Compound	Space group	Case	Functional	Shortest P-Ru interatomic distance [Å]	Shortest P-Al interatomic distance [Å]	P–vacancy distance (vacancy on the nearest ideal Al site) [Å]
Ru2Al3	I4/mmm	P trapped at a vacancy of Ru, P next to 4 Ru and 5 Al, one Al atom moved from its own site to a site of Ru	DFT (r2SCAN)	2.36	2.67	0.15